Simulation summary

Pt3TiCa2Ge4 (No. 115) was studied in r2SCAN, where its interband ε2 (3 eV) equals 8.1 and its interband ε2 (5 eV) equals 7.5.

Within r2SCAN, Au4Pd3Y2 (No. 12) is found to have an interband ε2 (0.5 eV) of 52, an interband ε2 (0.75 eV) of 36, an interband ε2 (1 eV) of 30, an interband ε2 (1.25 eV) of 24, an interband ε2 (1.5 eV) of 16 and an interband ε2 (2 eV) of 14.

ScSn2 (I41/amd) was studied in r2SCAN, where its interband ε2 (3 eV) equals 18 and its interband ε2 (5 eV) equals 9.7.

Within r2SCAN, Pd5RuY6 (No. 65) is found to have an interband ε2 (3 eV) of 6.9 and an interband ε2 (5 eV) of 9.2.

Within r2SCAN, Ti5Si2Te (No. 140) is found to have an interband ε2 (0.5 eV) of 52, an interband ε2 (0.75 eV) of 41, an interband ε2 (1 eV) of 34, an interband ε2 (1.25 eV) of 27, an interband ε2 (1.5 eV) of 22 and an interband ε2 (2 eV) of 17.

Pt4Sr2Si3Sb (No. 115) was studied in r2SCAN, where its interband ε2 (3 eV) equals 5.6 and its interband ε2 (5 eV) equals 6.5.

Within r2SCAN, In3MgLa (No. 119) is found to have an interband ε2 (0.5 eV) of 54, an interband ε2 (0.75 eV) of 37, an interband ε2 (1 eV) of 31, an interband ε2 (1.25 eV) of 25, an interband ε2 (1.5 eV) of 22 and an interband ε2 (2 eV) of 26.

Within r2SCAN, Sc3Mg2Al (P-3m1) is found to have an interband ε2 (0.5 eV) of 15, an interband ε2 (0.75 eV) of 15, an interband ε2 (1 eV) of 16, an interband ε2 (1.25 eV) of 23, an interband ε2 (1.5 eV) of 30 and an interband ε2 (2 eV) of 20.